First-principles data

Ti3V2N4 (C2/m), (001) surface, 12.4 Å film; DFT (LDA); work function Φ 3.61 eV
Y₂ZnSn(010) (#11), 8.4 Å thick layer; DFT (LDA); work function Φ 3.48 eV
MgZrRh(001) (#62), 8.2 Å thick layer; hybrid DFT (HSE06); work function Φ 3.36 eV
ScNiSn (P-62m), (10-10) surface, 12.3 Å film; DFT (r2SCAN); work function Φ 3.71 eV
Mn₂Ga₂Si, thin film exposing the (0001) face, slab thickness of about 10 Å, indexed in the ordered cell, Ga atoms nearest the surface replaced with Al; DFT (LDA); work function Φ 4.14 eV
Zr2Ga (P63/mmc), (10-10) surface, 12.5 Å film; DFT (r2SCAN); work function Φ 3.71 eV
Ca₂MgRh₃(101̄0) (#194), 9.5 Å thick layer; BLYP; work function Φ 1.98 eV
Pt4Ni (I4/m), (110) surface, 8.6 Å film; DFT (LDA); work function Φ 5.68 eV